Calculated properties

r2SCAN-D4//ωB97X-D3(BJ) run on gas-phase dissociation Hf(MeCp)2Me(OMe) → Hf(MeCp)2Me + OCH3 (remark: not checked against measurements) finished: bond strength (BDE, 0 K) = 4.43 eV
RPBE run on Au (space group Fm-3m), vanadium (V, which isn't a vacancy) on Au's site next to a vacancy of Au, in the lowest form on its migration path (remark: the same calculation in PBEsol missed its lab check) finished: relaxation volume ΔV_rel = -10.1 Å^3
HSE run on substitutional Te on the Se site in freestanding GaSe monolayer (remark: such sites, shapes and spins missed their lab check) finished: net spin magnetic moment (q = +1) = 1 Bohr magnetons, shortest Te–Ga interatomic distance at charge +1 = 2.63 angstrom, Bader charge on Te (q = +1) = -0.49 e, net spin magnetic moment (q = 0) = 0.0 Bohr magnetons, shortest Te–Ga interatomic distance at charge 0 = 2.64 angstrom, Bader charge on Te (q = 0) = -0.52 e
LC-ωPBE run on an As dangling bond (backed by one Al, one Ga and one In) near the interface of Al2O3 on As-terminated In0.5Ga0.5As(001), 1.0 Å into the In0.5Ga0.5As from interface 2, the lower As-terminated (001) face of In0.5Ga0.5As against Al2O3, total charge 0, reaction: As• + NH3 → As-NH2 + H (remark: one path at one site in one model; the dangling bond's spin starts on another atom; the bonds that change differ from those named; the released atom ends up bonded, not free; not checked against measurements) finished: forward activation energy = 1.10 eV, activation energy for the reverse reaction, Ea,r = 1.70 eV, reaction energy ΔEr (EFS − EIS) = -0.60 eV
LAK on r2SCAN geometries run on amorphous oxide with a metal composition of In:Ga:Zn = 1:3:6, O atom (bonded to 1 In, 1 Ga and 2 Zn; 3.58 Å from the defect) at interstitial H (charge -1; as a hydroxyl; nearest metals Zn at 2.3 Å, Zn at 2.4 Å, Ga at 2.4 Å, Zn at 2.7 Å and Zn at 2.9 Å) (remark: such values missed their lab check; a learned potential made the glass; metals trap two of the electrons, and in HSE06 such forms are almost never as stable as charge +1) finished: nuclear quadrupole coupling constant C_Q of ¹⁷O = -1.02 MHz
rev-vdW-DF2//r2SCAN+rVV10 run on bare TiO2 anatase (101), etch step CHF3(g) → CHF2 (on 1 O and 1 Ti) + F (on 1 Ti) (CHF3 breaking its C-F bond), 1.16 nm² surface cell (remark: not checked against measurements) finished: adsorption energy before reaction (negative if bound) = -0.37 eV, reaction energy with the separated reactants as the zero of energy = -1.11 eV
PBEsol + defect scattering theory run on RuAl (space group No. 221), Cl on the Al site (remark: not checked against measurements) finished: specific residual resistivity (dilute limit) = 3.03 μΩ cm per at.%
r2SCAN+rVV10//rev-vdW-DF2 run on CCHCHCHC* dissociation to CHCHC* + CHC* on NiSi2(111)-Si (remark: the same calculation in rev-vdW-DF2 missed its lab check; the surface itself rearranges) finished: transition-state energy relative to the adsorbed reactant = 1.20 eV